When C26H26S2 (No. 2) is calculated with SevenNet-0+D3(BJ) (machine-learned potential) (remark: doubtful: it relaxed to a cell whose proportions differ from the given one's by over 8%), the lowest zone-centre optic mode frequency (negative when imaginary) is 43.41 1/cm.

When ZnCd3Te4 (Pm-3m) is calculated with PET-OMat-S (machine-learned potential), the lowest zone-centre optic mode frequency (negative when imaginary) is -63.22 1/cm.